DFT results

the reaction CH2C(C)CCCH* → CH2C(C)C* + CHC* on Ru(10-15) / harmonic transition-state theory on r2SCAN+rVV10//rev-vdW-DF2 (remark: the same calculation in rev-vdW-DF2 missed its lab check on barriers) / log₁₀ of the forward rate constant k_f (s⁻¹) at 200 °C: 1.9 / log₁₀ of the forward rate constant k_f (s⁻¹) at 300 °C: 3.8 / log₁₀ of the forward rate constant k_f (s⁻¹) at 400 °C: 5.2 / log₁₀(k_−1/s⁻¹), reverse step, per site with θ = 1 for each reacting adsorbate, T = 300 °C: -3.0
MoOI* → MoI* + O* on Mo(110) / harmonic transition-state theory on r2SCAN+rVV10//rev-vdW-DF2 (remark: the same calculation in rev-vdW-DF2 missed its lab check on barriers) / log₁₀ of the forward rate constant k_f (s⁻¹) at 200 °C: 8.3 / log₁₀ of the forward rate constant k_f (s⁻¹) at 300 °C: 9.0 / log₁₀ of the forward rate constant k_f (s⁻¹) at 400 °C: 9.6 / log₁₀(k_−1/s⁻¹), reverse step, per site with θ = 1 for each reacting adsorbate, T = 300 °C: 8.0